First-principles data

According to r2SCAN+rVV10, the reaction O-W(NtBu)2(NMe2)* + H2O → O-W(NtBu)(NHtBu)(NMe2)(OH)* (addition across a double bond; following O-H* + W(NtBu)2(NMe2)2 → O-W(NtBu)2(NMe2)* + HNMe2; the grafted W is bonded to one O of the surface) on hydroxylated α-cristobalite SiO2(101) (single silanols, 4.9 OH/nm²) (slab area 1.63 nm² per cell) has a length of the new W-O bond in the product of 2.02 Å, a length of the new H-O bond in the product of 1.00 Å and a length of the new H-N bond in the product of 1.02 Å.